{"formula": "4H-SiC", "case": "substitutional Fe on the Si site, 4H, Si(h) site, charge state -1, 5 unpaired electrons", "xc": "r²SCAN", "d_Fe–C (4 nearest C) [Å]": 2.00, "Fe–C bond-stretching stiffness for each of the 4 C atoms closest to Fe [eV/Å²]": 8.4}